First-principles data

Compound; Space group; System; Functional; Remark; Defect formation enthalpy ΔHf [eV]
FeBr3; R-3, no. 148; neutral Br self-interstitial (Br_i), Br-rich limit, 32-atom supercell; TPSS; doubtful: it includes the strain energy of another functional's geometry; 1.58
YSc5N6; P-3m1, no. 164; neutral H at an interstitial site (H_i), 36-atom simulation cell, with respect to the elemental phases; DFT (LDA); -; 0.30
Pt2SSe2Te; P3m1, no. 156; neutral Pt vacancy defect (Vac_Pt) (next to 3 S and 3 Te), 24-atom simulation cell, with respect to the elemental phases; r2SCAN+D3(BJ); -; 3.01
InGaP2; Pm, no. 6; neutral Ga vacancy defect (Vac_Ga) (site 3 of 3), 24-atom simulation cell, with respect to the elemental phases; DFT (PBEsol); doubtful; 4.01
α-NaFeO2-type SrHfN2; R-3m, no. 166; neutral Sr self-interstitial (Sr_i), 28-atom simulation cell, with respect to the elemental phases; DFT (PBEsol); -; 8.11
HfZr3Si4S4; I4mm, no. 107; neutral Si vacancy defect (Vac_Si), 24-atom simulation cell, with respect to the elemental phases; r2SCAN+rVV10; doubtful: it includes the strain energy of another functional's geometry; 2.21
Sn3SiO8; Cmmm, no. 65; neutral Li at an interstitial site (Li_i), 24-atom simulation cell, with respect to the elemental phases; PBE+D3; doubtful: it includes the strain energy of another functional's geometry; -0.94
TlInTe5; I-4, no. 82; neutral H at an interstitial site (H_i), 28-atom simulation cell, with respect to the elemental phases; PBE+D3; doubtful: it includes the strain energy of another functional's geometry; 0.74